{"formula": "rhombohedral ordered In0.5Ga0.5Se", "sg": "R3m", "case": "+3.6% uniaxial strain along [11-20], other dimensions held", "xc": "SevenNet-l3i5+D3(BJ) (machine-learned potential)", "strain energy per atom [meV atom⁻¹]": 6.962, "axial stress under uniaxial loading (tensile positive) [GPa]": 2.237}
{"formula": "Zr2GeSiO8", "sg": "I-4", "case": "-1% biaxial strain in the (001) plane", "xc": "PBE", "strain energy per atom [meV atom⁻¹]": 2.923, "average in-plane stress (tensile positive) [GPa]": -4.554}
{"formula": "monoclinic Sc5In2N7", "sg": "C2/m", "case": "+1.6% biaxial strain in the (010) plane", "xc": "PBEsol", "strain energy per atom [meV atom⁻¹]": 7.753, "average in-plane stress (tensile positive) [GPa]": 6.775}
{"formula": "rhombohedral ordered SrS0.25Se0.75", "sg": "R-3m", "case": "+1% uniaxial strain along [11-20]", "xc": "PET-OMat-S (machine-learned potential)", "strain energy per atom [meV atom⁻¹]": 0.609, "axial stress under uniaxial loading (tensile positive) [GPa]": 0.627}
{"formula": "monoclinic ordered Sn0.5Si0.5Se2", "sg": "C2", "case": "+1% biaxial strain in the (001) plane, other dimensions held", "xc": "MACE-MPA-0 (machine-learned potential)", "strain energy per atom [meV atom⁻¹]": 0.819, "average in-plane stress (tensile positive) [GPa]": 0.384}
{"formula": "rutile zinc fluoride", "sg": "P4_2/mnm", "case": "+1.5% shear strain between [001] and [100]", "xc": "PBE", "strain energy per atom [meV atom⁻¹]": 0.270, "shear stress σs [GPa]": 0.476}
{"formula": "monoclinic Fe2Ni5", "sg": "C2/m", "case": "+3% biaxial strain in the (001) plane", "xc": "MEAM (force field)", "strain energy per atom [meV atom⁻¹]": 15.92, "average in-plane stress (tensile positive) [GPa]": 7.196}
{"formula": "beta-BiI", "sg": "C2/m", "case": "-0.5% biaxial strain in the (100) plane", "xc": "rev-vdW-DF2", "strain energy per atom [meV atom⁻¹]": 0.225, "average in-plane stress (tensile positive) [GPa]": -0.162}